With PBEsol, we obtain for CuZn2Ge (No. 194) a formation energy of 0.11 eV/atom.
Calculations on Hf2In (No. 194) with PBEsol yield a formation energy of -0.15 eV/atom.
Calculations on RbK2TeF (No. 123) with PBEsol yield a formation energy of -1.70 eV/atom.
With MACE-MPA-0 (machine-learned potential), we obtain for MoZrCrRu (P4mm) a formation energy of -0.03 eV/atom.
With r²SCAN+SOC, we obtain for Ti2AuB2 (Cmmm) a formation energy of -0.82 eV/atom.
Calculations on Ga4AlInAs2Sb4 (No. 5) with LDA (remark: doubtful: it includes the strain energy of another functional's geometry) yield a formation energy of -0.16 eV/atom.
With LDA, we obtain for Ta3WMo2 (No. 123) a formation energy of -0.16 eV/atom.
With HSE06, we obtain for Na2LiTaS4 (No. 111) a formation energy of -1.25 eV/atom.
Calculations on In3S (No. 166) with LAK yield a formation energy of -0.33 eV/atom.
Calculations on CaZnO2 (No. 62) with PBEsol+D3(BJ) yield a formation energy of -2.53 eV/atom.
Calculations on Mo2IrSi3 (P4/mmm) with PET-OMat-S (machine-learned potential) yield a formation energy of -0.23 eV/atom.
With LDA, we obtain for CdTlSbTe (No. 160) a formation energy of -0.09 eV/atom.
Calculations on Hf4N4AtBr3 (No. 42) with HSE06+D3(BJ) yield a formation energy of -1.84 eV/atom.
Calculations on BaAu2P4 (No. 70) with r2SCAN yield a formation energy of -0.59 eV/atom.
Calculations on Zr2GaC (No. 194) with PBEsol yield a formation energy of -0.80 eV/atom.
Calculations on K2Li2TiTe4 (No. 21) with PBEsol yield a formation energy of -0.93 eV/atom.
Calculations on Ru2Ti2CN (Pm) with PET-OMat-S (machine-learned potential) yield a formation energy of -0.56 eV/atom.
Calculations on K3MgCuBiO6 (C2) with r²SCAN+rVV10 (remark: doubtful: it includes the strain energy of another functional's geometry) yield a formation energy of -1.59 eV/atom.
Calculations on ordered ZnTe0.25S0.75 (No. 186) with r2SCAN yield a formation energy of -0.85 eV/atom.
With PBEsol, we obtain for In3Ga2AlP6 (No. 25) a formation energy of -0.32 eV/atom.
With PET-OMAD-S (machine-learned potential), we obtain for ZrNbCN (No. 123) a formation energy of -1.26 eV/atom.
Calculations on Cs4BeSb2 (No. 166) with r2SCAN yield a formation energy of -0.52 eV/atom.
With LDA, we obtain for Mg2MoO5 (No. 63) (remark: doubtful: it includes the strain energy of another functional's geometry) a formation energy of -2.65 eV/atom.
Calculations on LaAgPt2Tl2 (Cccm) with PET-OMAD-S (machine-learned potential) yield a formation energy of -0.27 eV/atom.